compound  space group  case  functional  remark  result
CrRhO$_{3}$  R$\bar{3}$  (01$\bar{1}$2) surface  RPBE  -  E$_{ads}$(O) from RPBE 0.52 eV; adsorption energy of CO calculated with the RPBE functional -1.83 eV; RPBE adsorption energy of O relative to that of CO 2.35 eV
YNiZn$_{11}$  C2/m  -  DFT (r2SCAN)  -  E$_{form}$ -0.25 eV/atom
CoAlO$_{3}$  R3c  (01$\bar{1}$2) surface, spin-unpolarized  DFT (r2SCAN)  may be polar  γ$_{surf}$ 1.87 J m⁻²
TlBa$_{2}$ReO$_{6}$  I4/m  -  DFT (r2SCAN)  -  E$_{form}$ -2.24 eV/atom
ScNiAl  Cmcm  (1 1 2) surface, spin-unpolarized  DFT (r2SCAN)  -  γ$_{surf}$ 1.72 J m⁻²
Cs$_{2}$Ta(O$_{2}$)ClF$_{4}$  Cmc2$_{1}$  -  r2SCAN+rVV10  -  cell volume per atom 21.2 Å³/atom
KC$_{2}$Sb  P2$_{1}$/m  -  DFT (r2SCAN)  -  bulk modulus 35 GPa
Ca$_{10}$(CO$_{3}$)(PO$_{4}$)$_{6}$  P1  -  DFT (r2SCAN)  -  cell volume per atom 12.3 Å³/atom
GdBiV$_{6}$O$_{18}$  P1  -  DFT (r2SCAN)  the magnetic order is undecided  magnetization M 0.27 Bohr magnetons per atom
Hf$_{2}$SiAs$_{3}$  P$\bar{4}$m2  -  DFT (r2SCAN)  -  bulk modulus 124 GPa
Fe$_{3}$Pt$_{5}$Al  C2  -  DFT (r2SCAN)  -  maximum local magnetic moment 3.26 μB; saturation magnetisation μ_0M_s 0.96 T; Fermi-level spin polarization magnitude 18 %; energy gain of the FM state over the most stable alternative spin configuration 71 meV per magnetic atom
Ni2In2Al  P-3m1  -  DFT (PBEsol)  -  bulk modulus 121 GPa
Sr$_{3}$Sc$_{2}$N$_{4}$  Pnna  -  DFT (r2SCAN)  -  E$_{form}$ -1.24 eV/atom
LaOSe  Cmce  hydrogen at an interstitial site (H$_\text{i}$)  the study of a defect in HSE06 (with r2SCAN's lattice and size correction)  -  donor level below the CBM (HSE06) 0.77 eV; HSE06 defect acceptor level above the VBM 0.64 eV; distance of the deepest charge transition level from the closer band edge, calculated with HSE06 0.64 eV; E$_{f}$(H_i⁺, E$_{F}$ = E$_{VBM}$) from HSE06 referenced to H$_{2}$(g) 1.25 eV
Be$_{2}$GaGeSiN$_{5}$  C222$_{1}$  -  DFT (r2SCAN)  -  E$_{form}$ -0.96 eV/atom
Li$_{6}$MgO$_{4}$  Fd$\bar{3}$m  (1 1 0) surface  DFT (r2SCAN)  -  γ$_{surf}$ 0.88 J m⁻²